{"compound": "Ni2RuPt", "space_group": "I-4m2", "method": "r2SCAN", "mean combined spin moment of each Ru atom and the polarization it induces [μ_B]": 0.70}
{"compound": "CaRh2Zn3", "space_group": "P6/mmm", "method": "r2SCAN", "formation energy [eV atom⁻¹]": -0.54}
{"compound": "BaAgCuCl5", "space_group": "C2/c", "method": "r2SCAN+rVV10", "minimum copper–chlorine bond distance d_min [Å]": 2.26, "minimum silver–chlorine bond distance d_min [Å]": 2.45, "minimum barium–chlorine bond distance d_min [Å]": 3.11}
{"compound": "TlCuTcF6", "space_group": "P312", "method": "r2SCAN", "magnetic moment on the copper atom [μ_B]": 0.11, "magnetic moment on the technetium atom [μ_B]": 1.68, "magnetic moment on the fluorine atom [μ_B]": 0.06}